DFT results

According to HSE06, H interstitial near the amorphous Al2O3/amorphous Si3N4 interface (0.5 Å into the amorphous Al2O3 from interface 2, bonded to 1 O at charge +1, bonded to 2 Al at charge -1) (remark: one site in one model; shallow levels aren't counted; its depth differs with its charge) has a lowest-formation-energy charge state with the Fermi level at the valence band edge of amorphous Si3N4 of 1 e and a most stable charge state when E_F lies at the CBM of a-Si3N4 of -1 e.
At the TASK level, an N vacancy near the interface of SiO2 on Si3N4 (model 2) (2.2 Å into the amorphous Si3N4 from interface 2, at a site bonded to 3 Si) (remark: one site in one model; shallow levels aren't counted; the defect moves or rebonds away from this site) shows a lowest-formation-energy charge state with the Fermi level at the valence band edge of amorphous Si3N4 of 3 e and a most stable charge state when E_F lies at the CBM of a-Si3N4 of -3 e.